Computed values

crystal  space group  system  method  remark  result
gaseous i-C4H10  -  name: isobutane  PBE0-D3(BJ)//ωB97X-D3(BJ)  -  ionization energy without geometry relaxation 11.14 eV; adiabatic ionization energy 10.11 eV
clean monoclinic ZrO$_2$(-111) surface  -  F atom (bonded to 2 Zr of the surface) of reacted F2 (split into 2 × F (on Zr)), coverage = 0.75/nm2  r2SCAN ΔSCF on r2SCAN+rVV10 geometries  not checked against measurements; other products may be lower  F 1s core-level shift (CLS) from F bonded to F in the free F$_2$ molecule -7.04 eV; F 1s initial-state shift vs F bound to F in gaseous F$_2$ -3.89 eV; final-state contribution ΔE$_{final}$ to the F 1s BE shift from F bonded to a neighboring F in gaseous F$_2$ -3.15 eV
amorphous In-Ga-Zn oxide (In:Ga:Zn = 4:2:3)  -  O atom (bonded to 1 Ga and 3 Zn; 3.29 Å from the defect) at an O vacancy holding two H (charge +2; as one H on metal and a hydroxyl; the missing O was bonded to 3 In; nearest metals In at 2.1 Å, In at 2.5 Å, Zn at 2.8 Å, In at 2.9 Å and Zn at 3.4 Å)  LAK on r2SCAN geometries  such values missed their lab check; a learned potential made the glass  nuclear quadrupole coupling constant C_Q of ¹⁷O -3.55 MHz
Mo–Ru pair (neutral atoms, isolated)  -  most stable electronic state found, E = 0 for the dissociated atoms  scalar-relativistic ωB97M-V  not checked against measurements  interatomic potential at 1.3 Å 35.09 eV; interatomic potential at 1.4 Å 18.58 eV; interatomic potential at 1.5 Å 8.645 eV; interatomic potential at 1.6 Å 2.922 eV; interatomic potential at 1.8 Å -1.687 eV; interatomic potential at 2 Å -2.205 eV
beta-silicon nitride  P6$_3$/m, #176  pair made of Si-site C and Si-site C, charge +1, spin 1/2, about Cs symmetry, nucleus: C with 3 N at 1.36 to 1.40 Å, part of the defect, 2.67 Å from the atom with the most spin  PBEsol on HSE06 geometries  -  isotropic ¹³C hyperfine coupling constant 0.11 MHz; ¹³C anisotropic hyperfine parameter b (A∥ = a + 2b) 0.64 MHz; N↑ − N↓ in the atom's Voronoi cell -0.001 electrons
amorphous Si$_{36}$F$_8$O$_{68}$ representing fluorosilicate glass (SiOF) with 7 at.% F  -  reaction Si-F + H2 → Si-H + HF of one molecule with one Si-F bond, at one 1.58 Å bond picked for a low product, with the attacked Si bonded to 1 F and 3 O, and the leaving F to 1 Si, with the molecule beside it, before it reacts  r2SCAN+rVV10  the glass is a bond-switching model  Si–F distance for the scissile bond (attacked to departing atom) 1.58 angstrom; Si(attacked)–H(attacking, from the molecule) distance 3.99 angstrom; distance between the molecule's attacking and transferred hydrogen atoms 0.74 angstrom; distance between the leaving-group fluorine and the transferring hydrogen 3.09 angstrom
aqueous In-O scission with HF$_2$⁻ as the etching species (In(OH)F(H$_2$O)-OIn(OH)$_2$(H$_2$O) cluster for In$_2$O$_3$)  -  3 additional explicit waters, etchant concentration 1 mol/L, via initial coordination of the entering group to the metal  LC-ωPBE-D3(BJ)/SMD//B3LYP-D4  this method missed its lab check; rough, as its top isn't a saddle; the metal has fewer neighbors than in many solids, so may react far more easily than its film; the metal may hold too few waters; ωB97M-V's barriers on metals are below measured ones; forms with a further bridge, which can be much lower, were left out  free energy of activation ΔG$_{act}$ (25 °C, max. rise from reactants or any prior minimum) 41.9 kJ mol⁻¹; lg(k/s⁻¹) per bond from Eyring theory at 25 °C and c(etchant) = 1 mol/L 5.5
gaseous SbH2I  -  -  PBE0-D3(BJ)  -  Sb-H internuclear separation (center-ligand) 1.711 angstrom; Sb-I internuclear separation (center-ligand) 2.724 angstrom; IAO net atomic charge on the central antimony atom 0.40 e; Bader charge of the central Sb atom 1.00 e
palladium silicide  P-62m, #189  -  RPBE  not checked against measurements; the crystal distorts easily, so it may depend on the cell; may depend on the cell's size  formation energy of an Si Frenkel pair (isolated vacancy and interstitial) 1.86 eV
amorphous TiO2 with 4.1 OH per nm²  -  tetrakis(dimethylamido)titanium adsorbed on a full inhibitor layer of (dimethylamino)trimethylsilane (bound by SiMe3(NMe2) + H* → SiC3H9* + C2H7N; 3.4 per nm²), 1.46 nm² cell  r2SCAN+rVV10  not checked against measurements; one patch of a glass that a learned potential made  adsorption energy for molecular (undissociated) adsorption, negative if favourable -0.63 eV
C  Fd-3m  In on C's site, charge -1  r²SCAN  -  In off-site displacement Δr 0.00 angstrom
methylated a-SiO$_2$ (SiOCH model) with 2.8 Si-CH$_3$ and 1.4 OH per nm²  -  reaction C4H10O3P* + H2O → BuPO3H2 + OH* at a full inhibitor layer of butylphosphonic acid (bound by BuPO3H2 + OH* → PC4H10O3* + H2O; 0.7 per nm²), surface cell area 1.45 nm²  r2SCAN+rVV10  one patch of a glass that a learned potential made; the saddle covers only an earlier part of the step; the slab may have a lower form  Bader charge on the reacting Si atom in the transition state 3.36 e; Bader charge on the reacting H atom in the transition state 0.66 e
gas-phase reaction SiCl3(CH2CH2CH3) + Si(OH)2(OSiH3)2 → Si(OH)(OSiH3)2(OSiCl2(CH2CH2CH3)) + HCl  -  second reactant: a molecular model of a geminal silanol; surface modeled: silica  r2SCAN-D4//ωB97X-D3(BJ)  not checked against measurements  ΔH$_{rxn}$ at 298 K -39.2 kJ mol⁻¹
bare Mo(110)  -  reaction [C4H9O3P]H* + Mo(NtBu)2(NMe2)2 → [C4H9O3P]Mo(NtBu)2(NMe2)* + HNMe2 (Mo(NtBu)2(NMe2)2 = bis(tert-butylimido)bis(dimethylamido)molybdenum) at a full inhibitor layer of butylphosphonic acid (bound by BuPO3H2 → PC4H10O3* + ½ H2; 5.9 per nm²), 1.54 nm² cell, gas at 10 Pa  transition-state theory on optB88-vdW//r2SCAN+rVV10  not checked against measurements; from a constrained structure, not a true saddle; with estimated vibrations  log k (base 10, k in s⁻¹) for the surface reaction from the adsorbed state at 250 °C -49.4
polar orthorhombic (Pca21) Hf0.5Zr0.5O2 with Sc on 6.25% of the cation sites and Ta on 6.25% of the cation sites  -  stress-free, one quasi-random Hf14Zr14Sc2Ta2O64 cell, uniform polarization reversal through the tetragonal structure  r²SCAN  the same calculation in r2SCAN+rVV10 missed its lab check; real films switch at far lower fields  theoretical intrinsic coercivity from the steepest slope of the polarization-reversal path, forward 12.8 MV/cm; intrinsic coercive field from the maximum slope of the switching path, backward 14.6 MV/cm
amorphous In-Ga-Zn-O (In:Ga:Zn = 10:1:1)  -  O atom (bonded to 4 In; 3.21 Å from the defect) at an O vacancy holding two H (charge +2; as one H on metal and a hydroxyl; the missing O was bonded to 4 In; nearest metals In at 2.1 Å, In at 2.2 Å, In at 2.3 Å, In at 2.3 Å and In at 3.4 Å)  r²SCAN  such values missed their lab check; a learned potential made the glass  nuclear quadrupole coupling constant C_Q of ¹⁷O 1.84 MHz; η (EFG) 0.65
Na–Cr pair (neutral atoms, isolated)  -  lowest-energy spin-unrestricted solution found  scalar-relativistic r2SCAN  spin-contaminated, so the true ground state's may differ  net number of unpaired electrons at 2.2 Å 5; net number of unpaired electrons at 2.4 Å 5; net number of unpaired electrons at 2.6 Å 5
amorphous Al$_2$O$_3$ film surface with an areal OH density of 7.2/nm²  -  reaction O-H* + MoCl5 → O-MoCl4* + HCl at a full inhibitor layer of iodoethane (bound by EtI + H* → C2H5* + HI; 4.5 per nm²), less one molecule per cell,, surface cell area 1.11 nm²  r2SCAN+rVV10  one patch of a glass that a learned potential made; the slab has a lower form  reacting H-Cl distance at the transition state 1.53 angstrom; reacting Mo-O distance at the transition state 1.92 angstrom; reacting O-H distance at the transition state 1.21 angstrom; reacting Mo-Cl distance at the transition state 2.84 angstrom
bare W(110) surface  -  reaction MoCl5 → MoCl4* + Cl* (dissociative adsorption), 1.13 nm² supercell  RPBE//r2SCAN+rVV10  not checked against measurements  pre-reaction adsorption energy, negative when bound -4.14 eV; reaction energy with the separated reactants as the zero of energy, to the product -4.33 eV; E(product, best site found) − E(separated reactants) -4.77 eV
SiO$_2$ glass with six Si atoms per OH group (represented by Si$_{36}$O$_{75}$H$_6$)  -  one CO2 molecule, lowest-energy solute site in one amorphous cell, centred 3.02 Å from the nearest atom of the solute-free host, minimum solute–host separation r(O–O) = 2.99 Å  r2SCAN on r2SCAN+rVV10 geometries  not checked against measurements; the glass is a bond-switching model  insertion energy (from the gas phase, negative when bound) -0.23 eV
a 5-layer stack of WSe2 in AbA BcB CbC BcB AbA stacking  -  sites lettered from the bottom, anions in capitals  HSE06-D3(BJ) on r2SCAN+rVV10 geometries  not checked against measurements  Δφ (electrostatic potential in vacuum, above minus below) -0.1 mV; out-of-plane 2D polarization (positive upward) -0.001 pC/m
gaseous Ir(Me-amd)2  -  name: bis(N,N'-dimethylacetamidinato)iridium  ωB97X-D3(BJ)  -  ZPE 7.181 eV
F-43m InAs host with sulfur incorporated at 3.12% of the arsenic lattice positions (5.6×10²⁰ cm⁻³)  -  periodically repeated neutral impurity, at the pure host's r2SCAN+rVV10 lattice constants, SOC not included  LAK on r2SCAN geometries  not checked against measurements; the sampled k-points may miss some valleys  E$_F$ relative to the CB edge 1.207 eV
gaseous HfCl4  -  name: hafnium tetrachloride  B2GP-PLYP-D3(BJ)//ωB97X-D3(BJ)  not checked against measurements  ionization energy without geometry relaxation 11.83 eV; adiabatic ionization energy 11.41 eV; EA_vert 0.38 eV; adiabatic electron affinity (AEA) 1.07 eV; vertical detachment energy of the anion 2.24 eV